Calculations on CrV2CN2 (space group Fmmm) with rev-vdW-DF2 yield a magnetic moment of 0.00 μB/atom.
With MACE-MPA-0 (machine-learned potential), we obtain for Zr₂N₂O (space group C2/m, monoclinic) (+2% biaxial strain in the (100) plane) a V/N of 12.8 Å³/atom.
With MACE-MPA-0 (machine-learned potential), we obtain for Al₄BN₄Sb (space group R3m, rhombohedral) a G_H of 21.99 GPa, an aggregate Young's modulus Y (VRH) of 61.96 GPa, a single-crystal elastic constant C11 of 268.2 GPa, a single-crystal elastic constant C12 of 147.9 GPa, a single-crystal elastic constant C13 of 42.85 GPa and a single-crystal elastic constant C33 of 132.1 GPa.
With HSE06 hybrid DFT, we obtain for Sc₄Si₃GeO₁₄ (space group R3̄m, rhombohedral) a calculated energy gap of 5.49 eV.
With DFT (PBEsol), we obtain for ZnHfO₃ (space group R3̄, rhombohedral) a theoretical density of 8.495 g/cm³, a mean nearest-neighbour distance of 2.028 Å, a lattice constant a of 5.321 Å, a c-axis length of 13.96 Å and an average distance from the Zn site to its 6 nearest neighbors of 2.159 Å.
With MACE-MPA-0 (machine-learned potential), we obtain for Rh2In3 (space group P-3m1) a V/N of 19.9 Å³/atom.
With HSE06 hybrid DFT, we obtain for Sc₄Hf₂TlIn (space group P4/mmm, tetragonal) (+1.5% biaxial strain in the (001) plane) a D(E) averaged from about 0.4 eV below to about 0.4 eV above E_F of 0.777 states/eV per atom, an elastic strain energy of 2.057 meV atom⁻¹ and an average in-plane stress (tensile positive) of 0.945 GPa.
With SOGGA, we obtain for Y₂TaCo₂ (space group Immm, orthorhombic) (+3% biaxial strain in the (001) plane) a D(E) averaged from about 0.2 eV below to about 0.2 eV above E_F of 0.919 states/eV per atom, an elastic strain energy of 20.61 meV atom⁻¹ and an average in-plane stress (tensile positive) of 5.623 GPa.
Calculations on KHgTlCl₆ (space group P312, trigonal) with HSE12s yield an electron band mass of 0.74 m_0.
Calculations on MgIn₃ (space group Pm3̄m, cubic) with DFT-LDA (remark: without LO-TO splitting) yield an ω_max(Γ) of 176 cm⁻¹.
Calculations on NaHg2GaS4 (space group I-42m) (+2.25% biaxial strain in the (001) plane) with AM05 yield a calculated smallest direct gap of 0.650 eV.
Calculations on B₆PN₃Sb₂ (space group P3m1, trigonal) with rSCAN yield a D(E) averaged from about 0.4 eV below to about 0.4 eV above E_F of 0.189 states/eV per atom.
With r2SCAN meta-GGA, we obtain for CaMoN₂ (space group Pmmn, orthorhombic) a theoretical density of 5.330 g/cm³, a mean nearest-neighbour distance of 2.040 Å, a lattice constant a of 3.173 Å, a unit cell dimension b of 4.024 Å, a c-axis length of 8.005 Å and an average distance from the Mo site to its 5 nearest neighbors of 2.106 Å.
With r2SCAN meta-GGA, we obtain for Sr3RuFe2O9 (space group P-3m1) a D(E) averaged from about 0.4 eV below to about 0.4 eV above E_F of 0.187 states/eV per atom, a DOS spin polarization near E_F of 9.85 % and a maximum local spin moment of 3.591 Bohr magnetons.
Calculations on Ga3AlNAs3 (space group P3m1) with SCAN (remark: doubtful: it includes the strain energy of another functional's geometry) yield a ΔH_f of -0.23 eV/atom.
Calculations on La₂AgAuGa₄ (space group Amm2, orthorhombic) with DFT (PBEsol) yield a ΔH_f of -0.62 eV/atom.